- Ti2Ni(101) surface (space group I4/mmm, tetragonal), 14.2 Å film: r2SCAN meta-GGA nearest-neighbor distance averaged over all atoms 2.537 Å, extent of the slab's atomic coordinates along the surface normal 13.18 Å, minimum distance between any two atoms 2.441 Å
- Ti2FeRuAl4 (space group P-4m2): r2SCAN meta-GGA mixing enthalpy with respect to F-43m TiRuAl2 and F-43m TiFeAl2 2.876 meV/atom
- Rb3OI(11-20) surface (space group P63/mmc, hexagonal), 11.6 Å film: DFT-LDA CBM depth below vacuum 1.63 eV
- Nb3MoRu (space group Cmcm), (110) surface, 8.7 Å film: r2SCAN meta-GGA surface formation energy 2.84 J/m2
- Sc2Sn3Bi (space group I41/amd, tetragonal): r2SCAN meta-GGA cell parameter a 4.314 Å, c lattice constant 31.79 Å
- Au4In7Bi (space group P-43m, cubic): r2SCAN meta-GGA cell parameter a 6.647 Å
- GdH2O2Cl (space group P21/m, monoclinic), V(H)[0] defect (site 2 of 2), 24-atom cell: DD-r2SCANH (remark: doubtful) calculated largest Eg near the Fermi energy 3.935 eV
- YTaAl(100) surface (space group P4/nmm, tetragonal), 8.1 Å film: vdW-DF mean density of states in a window of roughly ±0.2 eV centred on EF 1.050 states/eV per atom
- MgHf2Ni2, film with its surfaces parallel to the (100) planes, about 7 Å thick (on the ordered crystal's own axes), with Ti for the outermost Hf: HISS net spin moment 0.35 Bohr magnetons per atom
- Ge6C (space group R3m, rhombohedral), C(i)[0] defect, 42-atom cell, C-rich: DFT (PBEsol) energy of formation 1.11 eV
- Ti6C3SO (space group C2, monoclinic): DFT (PBEsol) atomic volume 11.7 Å^3/atom
- Sr2TeBr2 (space group P-3m1, trigonal), V(Br)[0] defect, 30-atom cell, from the pure elements: rev-vdW-DF2 energy of formation 4.15 eV